DFT results

Bi3Pd2Sr2, slab model of the (100) surface, about 11 Å thick (on the ordered crystal's own axes), with Sb for the outermost Bi; DFT (LDA); N(E) within ~0.2 eV of EF 0.294 states/eV per atom
Hf6In2N (P-3m1), (0001) surface, 10.2 Å film; DFT (LDA) (remark: doubtful: it includes the strain energy of another functional's geometry); surface energy σ 2.0 J m-2
AgK2Rb3Sb2 (#166), neutral Rb-site vacancy (V(Rb)) (next to 6 K, 2 Rb and 6 Sb), 32-atom cell; DFT-PBEsol; total magnetic moment per cell 0.996 Bohr magnetons; maximum site-projected spin moment 0.039 Bohr magnetons
α-quartz GeO2 (P3121), Na substituting for Ge, 1 in 9; DFT-r2SCAN; total magnetic moment per cell 1 Bohr magnetons; maximum site-projected spin moment 0.745 Bohr magnetons
RuFrF6(11-20) surface (#166), 4.1 Å film; DFT-r2SCAN; maximum site-projected spin moment 1.835 Bohr magnetons
ZnCdMgSe3(11-20) surface (#156), 10.4 Å film; DFT (LDA); electron affinity (EA) 4.4 eV
ZnPd4Sc2Y (#166); PET-OMAD-S (machine-learned potential); elastic constant C44 17.72 GPa; polycrystalline Poisson's ratio ν (Hill average) 0.380; vL (polycrystal) 4.039 km/s; polycrystalline shear wave velocity 1.778 km/s; Debye temperature from elastic constants 230.2 K
Au3Pd5Rh (#44); MACE-MPA-0 (machine-learned potential); mean atomic volume 16 Å³/atom
BiMnO4(110) surface (#141), 10.2 Å film; DFT-HSE06; computed bandgap 0.0 eV
TiHf5C5N (P2/m), neutral C interstitial, 24-atom cell, from the pure elements; DFT-r2SCAN; formation energy E_f 4.2 eV
O1-NiO2 (#164), Ge dopant on an O site (Ge(O)), 1 in 18; HSE06+D3; computed widest gap in the density of states around EF 1.627 eV; computed energy gap between occupied and unoccupied states 1.627 eV
ordered BiSbS0.5Te2.5 (#8), Se dopant on a Te site (Se(Te)) (site 5 of 5), 1 in 15; HSE06+D3(BJ); computed widest gap in the density of states around EF 0.809 eV; computed energy gap between occupied and unoccupied states 0.809 eV
CoNi4Al5 (C2/m), (110) surface, 7.6 Å film; DFT-HSE06; computed bandgap 0.0 eV
IrSr3O6 (#12); DFT-HSE06; maximum site-projected spin moment 1.749 Bohr magnetons
W2NbZrN4 (#187); DFT-PBEsol; N(E) within ~0.2 eV of EF 0.205 states/eV per atom; modulus of rigidity (Hill average) 172.7 GPa; E_VRH 443.0 GPa; elastic constant C11 619.0 GPa; elastic constant C12 218.7 GPa; elastic constant C13 201.4 GPa
IrTa(001) surface (#141), 10.4 Å film; DFT-r2SCAN; N(E) within ~0.2 eV of EF 0.735 states/eV per atom
Al3Cu2Co (#156); EAM (force field) (remark: doubtful: it relaxed to a cell whose proportions differ from the given one's by over 8%); lowest optical phonon frequency at Γ (imaginary shown as negative) 51.49 1/cm
TiY5N6 (#12); DFT (LDA); N(E) within ~0.4 eV of EF 0.162 states/eV per atom
ordered In0.5Ga1.5NSb (#8); r2SCAN+SOC (remark: doubtful: it includes the strain energy of another functional's geometry); formation energy per atom 0.0 eV atom⁻¹
Pb6Se5 (C2/m), Bi substituting for Pb (site 2 of 2), 1 in 18; SOGGA (remark: doubtful: the cells may differ in a second way, such as a distortion that only some of them made, so their differences needn't come from the stated change); N(E) within ~0.4 eV of EF 0.250 states/eV per atom
RuFe2Al3 (P4/mmm); PBEsol+DMFT; highest long-lived on-site d-electron moment in the paramagnetic (PM) phase 1.074 Bohr magnetons; maximum short-time (τ = 0) d-shell moment 1.936 Bohr magnetons
Au8Ir(110) surface (#139), 12.2 Å film; DFT-HSE06; N(E) within ~0.2 eV of EF 0.347 states/eV per atom
RbCl2(100) surface (#139), 4.5 Å film; DFT-HSE06; nearest-neighbor distance averaged over all atoms 2.699 angstrom; z_max − z_min of the slab's atomic positions 2.458 angstrom; minimum interatomic distance 2.046 angstrom
BaMg6Zn4 (P-6m2), Cu substituting for Zn (8-fold site), 1 in 12; rVV10; N(E) within ~0.4 eV of EF 0.436 states/eV per atom
Sn2ZrSSe5 (#8); HSE06+D3; mean atomic volume 26 Å³/atom
Al7Rh2Ru5 (#10), Sn dopant on an Al site (Sn(Al)) (site 3 of 4), 1 in 14; DFT-PBEsol; N(E) within ~0.4 eV of EF 0.575 states/eV per atom
In2Zr(001) surface (#141), 20.3 Å film; DFT-r2SCAN; N(E) within ~0.2 eV of EF 0.363 states/eV per atom
WV2(10-10) surface (#194), 8.5 Å film; DFT-HSE06; computed bandgap 0.0 eV
Y5C (#166), neutral interstitial C (C(i)), 24-atom cell; r2SCAN+D3(BJ)+SOC; N(E) within ~0.4 eV of EF 1.087 states/eV per atom
palmierite-type V2Sr3O8, Na dopant on a vanadium site (Na(V)), 1 in 4; DFT-r2SCAN (remark: doubtful: the cell's symmetry or starting geometry may have kept it from a lower structure); mean distance between the dopant and its 4 nearest neighbours 2.110 angstrom; change in average atomic volume 2.906 %
SrAg2Te2 (I4/mmm), (100) surface, 8.4 Å film; HLE17; ionization potential 5.2 eV
In2La4O (#139); MACE-MPA-0 (machine-learned potential); modulus of rigidity (Hill average) 20.88 GPa; E_VRH 55.19 GPa; elastic constant C11 86.83 GPa; elastic constant C12 36.69 GPa; elastic constant C13 35.07 GPa; elastic constant C33 77.94 GPa